Simulation summary

## CdZn₃O₂Te₂ (P4̄m2)
MACE-MPA-0 (machine-learned potential) results
second-order elastic constant C44: 11.14 GPa

## In₆PAs₂Sb₃ (Cm)
MACE-MPA-0 (machine-learned potential) results
volume: 26.9 Å^3/atom

## TaWCr₂N₂ (P4mm)
DFT (LDA) results
remark: doubtful
density of states N(E) averaged over approximately EF ± 0.2 eV: 0.400 states/eV per atom

## WMoN₂ (Pmm2)
PET-OMat-S (machine-learned potential) results
bulk modulus K: 354 GPa

## Rb₂Mg₂SbBi (P4mm), -1% strain applied along the [001] axis
PET-MAD-S 1.6 (machine-learned potential) results
lowest zone-center optical phonon frequency (negative if imaginary): 60.18 cm⁻¹

## Sn (Imma), (001) plane strained biaxially by -1.5%
DFT-PBE results
remark: doubtful
energy difference ΔE with respect to the unstrained lattice: 4.423 meV atom⁻¹

## fcc Mo
DFT (r2SCAN) results
remark: doubtful: the cell is unstable against strain in DFT
second-order elastic constant C11: 88.72 GPa
second-order elastic constant C12: 331.9 GPa
second-order elastic constant C44: -35.84 GPa

## InGa₄N₅ (R3m)
DFT (LDA) results
remark: without LO-TO splitting
highest-frequency Γ mode without LO–TO splitting: 736 cm⁻¹